Calculated properties

* wurtzite Al₀.₆₇Sc₀.₃₃N(0001) capacitor with short-circuited Pt(111) electrodes, 8 cation planes thick, ordered alloy with zigzag chains of the rarer cation, fcc Pt strained to fit the film, abrupt single-domain model, polarized from bottom to top, with one N vacancy in the layer of cation plane 7 from the bottom, one per 55 Å², neutral cell, planes counted from the interface that the polarization points away from: r²SCAN+rVV10 (remark: not checked against measurements) mean cation Bader charge in cation plane 1 2.23 e, mean cation Bader charge in cation plane 2 2.23 e, mean cation Bader charge in cation plane 3 2.23 e, mean cation Bader charge in cation plane 4 2.23 e, mean cation Bader charge in cation plane 5 2.23 e, mean cation Bader charge in cation plane 6 2.22 e
* wurtzite-phase ZnO (0001) layer between two grounded Re (0001) contacts, 8 cation planes thick, hcp Re strained to fit the film, single domain, planes counted from the interface that the polarization points away from: r²SCAN+rVV10 (remark: not checked against measurements; an interface reacted) mean cation Bader charge in cation plane 1 0.91 e, mean cation Bader charge in cation plane 2 1.26 e, mean cation Bader charge in cation plane 3 1.26 e, mean cation Bader charge in cation plane 4 1.26 e, mean cation Bader charge in cation plane 5 1.26 e, mean cation Bader charge in cation plane 6 1.26 e
* ZrB₂/o-HfO₂/ZrB₂ stack in short circuit ((001)-oriented Pca2_1 film, Zr-terminated (0001) electrodes), 8 cation planes thick, AlB2-type ZrB2 strained to fit the film, abrupt single-domain model, polarization counted from cubic fluorite, planes counted from the interface that the polarization points away from: r²SCAN+rVV10 (remark: not checked against measurements) mean cation Bader charge in cation plane 1 2.17 e, mean cation Bader charge in cation plane 2 2.66 e, mean cation Bader charge in cation plane 3 2.66 e, mean cation Bader charge in cation plane 4 2.66 e, mean cation Bader charge in cation plane 5 2.66 e, mean cation Bader charge in cation plane 6 2.61 e
* MFM capacitor at V = 0 (film: Pca21 Hf₀.₅Zr₀.₅O₂ (001), both electrodes: Mo (110)), 8 cation planes thick, ordered alloy, bcc Mo strained to fit the film, abrupt single-domain model, polarization counted from cubic fluorite, with W in place of the metal of the electrode's first plane at its top interface, polarized toward the top interface, planes counted from the interface that the polarization points away from: r²SCAN+rVV10 (remark: not checked against measurements) mean cation Bader charge in cation plane 1 2.46 e, mean cation Bader charge in cation plane 2 2.67 e, mean cation Bader charge in cation plane 3 2.67 e, mean cation Bader charge in cation plane 4 2.67 e, mean cation Bader charge in cation plane 5 2.67 e, mean cation Bader charge in cation plane 6 2.67 e
* polar o-phase (Pca21) Hf₀.₅Zr₀.₅O₂(001) with RuAl(110) top and bottom contacts shorted together, 8 cation planes thick, ordered alloy, CsCl-type RuAl strained to fit the film, abrupt single-domain model, polarization counted from cubic fluorite, with 1/2 O added for each outermost cation at its top interface, polarized toward the top interface, planes counted from the interface that the polarization points away from: r²SCAN+rVV10 (remark: not checked against measurements) mean cation Bader charge in cation plane 1 2.49 e, mean cation Bader charge in cation plane 2 2.67 e, mean cation Bader charge in cation plane 3 2.67 e, mean cation Bader charge in cation plane 4 2.67 e, mean cation Bader charge in cation plane 5 2.67 e, mean cation Bader charge in cation plane 6 2.67 e
* wurtzite Al₀.₆₇Sc₀.₃₃N(0001) capacitor with short-circuited Mo(110) electrodes, 8 cation planes thick, ordered alloy with zigzag chains of the rarer cation, bcc Mo strained to fit the film, abrupt single-domain model, with Pt in place of the metal of the electrode's first plane at its top interface, polarized away from the top interface, planes counted from the interface that the polarization points away from: r²SCAN+rVV10 (remark: not checked against measurements; an electrode reconstructed) mean cation Bader charge in cation plane 1 2.22 e, mean cation Bader charge in cation plane 2 2.23 e, mean cation Bader charge in cation plane 3 2.23 e, mean cation Bader charge in cation plane 4 2.23 e, mean cation Bader charge in cation plane 5 2.23 e, mean cation Bader charge in cation plane 6 2.23 e